With r2SCAN, we obtain for B1 Br1 Mg2 N2 (space group #15) a principal EFG component Vzz at the Br site of 9.95 ×10²¹ V/m², a bromine electric field gradient (EFG) asymmetry parameter of 0.94, a Br quadrupolar coupling magnitude of 74.3 MHz and a highest nuclear quadrupole resonance frequency of bromine of 42.2 MHz.

With HSE06, we obtain for Au6 Cs4 S5 (space group #157) a theoretical band-gap energy of 3.12 eV.